We ran HISS on a neutral Pd antisite on the Zn site in Ti2PdCu2Zn2 [R-3m] (28 atoms per supercell) and found that its electronic density of states near the Fermi level (within about 0.4 eV) is 0.344 states/eV per atom, its spin polarisation near the Fermi level is -8.76 %, its total spin moment per cell is 5.38 Bohr magnetons and its largest on-site spin moment is 1.059 Bohr magnetons.
When a Co-for-Ir substitution in Zr3Ir [C2] (1 in every 8 substituted) is calculated with PBEsol, the electronic density of states near the Fermi level (within about 0.4 eV) is 1.139 states/eV per atom.
We ran r2SCAN on Ir3Sn4(10-11) surface [R-3m] (thickness t = 3.6 Å) and found that its ⟨d_NN⟩ is 2.628 angstrom, its separation of the film's two opposite outermost atomic planes is 2.038 angstrom and its shortest interatomic distance d_min is 2.615 angstrom.
We ran r2SCAN on FeRhAl2(110) surface [P4/mmm] (thickness t = 6.2 Å) and found that its electronic density of states near the Fermi level (within about 0.2 eV) is 0.491 states/eV per atom, its spin polarisation near the Fermi level is -14.00 % and its largest on-site spin moment is 2.682 Bohr magnetons.
We ran r2SCAN+D3(BJ) on As substituting for Se in NbW3S6Se2 [Imm2] (1 in 4) and found that its cell length a is 3.248 angstrom, its length of lattice vector b is 24.70 angstrom, its c is 5.629 angstrom, its mean dopant–neighbour distance over the 3 closest atoms is 2.538 angstrom and its change in cell volume per atom is -0.437 %.
We ran PBEsol on a Tl-for-Al substitution (site 2 of 3) in Y2MnPt3Al4 [C222] (1 in every 12 substituted) and found that its electronic density of states near the Fermi level (within about 0.4 eV) is 0.619 states/eV per atom, its spin polarisation near the Fermi level is -12.18 %, its total spin moment per cell is 7.205 Bohr magnetons and its largest on-site spin moment is 2.718 Bohr magnetons.
When BeZnTe2 [P3m1] is calculated with PBEsol+D3(BJ), the directionally averaged hole effective mass (harmonic mean) is 0.298 m_e.
We ran HSEsol on a neutral S vacancy (site 1 of 3) in a sheet of FeNb2S6 (27-atom cell) (remark: doubtful: this k-mesh is coarse for a metal) and found that its work function is 5.46 eV.